With r2SCAN on HSE06 geometries, we obtain for C on O's site next to Sc on Hf's site in monoclinic HfO2 in P21/c (charge +1, spin 1, on the O site with 3 Hf at a mean 2.08 Å, about C1 symmetry, nucleus: O with 4 Hf at 2.11 to 2.26 Å, 2.56 Å from the atom with the most spin) (remark: the ground state is unsure; the sign means little, as η is near 1) an electric quadrupole interaction constant eQV_zz/h of O-17 of -1.03 MHz.
With r2SCAN on HSE06 geometries, we obtain for a complex of a N-on-O substitution and a C-on-O substitution in monoclinic ZrO2 in P21/c (charge +2, spin 1/2, on the O site with 3 Zr at a mean 2.09 Å and the O site with 3 Zr at a mean 2.09 Å, about C1 symmetry, nucleus: O with 4 Zr at 2.09 to 2.32 Å, 4.09 Å from the atom with the most spin) an electric quadrupole interaction constant eQV_zz/h of O-17 of 0.73 MHz and a spin-up minus spin-down electron count in the atom's Voronoi cell of 0.021 electrons.
Calculations on a complex of a vacant Al site and a Hf-on-Al substitution in theta-Al2O3 (charge 0, spin 1, on the Al site with 4 O at a mean 1.77 Å and the Al site with 4 O at a mean 1.77 Å, about Cs symmetry, nucleus: O with 3 Al at 1.77 to 1.89 Å, 2.49 Å from the atom with the most spin, mean of 2 alike) with r2SCAN on HSE06 geometries (remark: the ground state is unsure) yield an electric quadrupole interaction constant eQV_zz/h of O-17 of 1.39 MHz and a spin-up minus spin-down electron count in the atom's Voronoi cell of 0.117 electrons.
Calculations on a complex of a P-on-Si substitution and a N-on-O substitution in ZrSiO4 in I41/amd (charge +1, spin 1/2, about Cs symmetry, nucleus: O with 1 Si at 1.63 Å and 2 Zr at 2.12 to 2.32 Å, 2.82 Å from the atom with the most spin, mean of 2 alike) with DD-PBE0 on HSE06 geometries (remark: the sign means little, as η is near 1) yield an electric quadrupole interaction constant eQV_zz/h of O-17 of -2.75 MHz.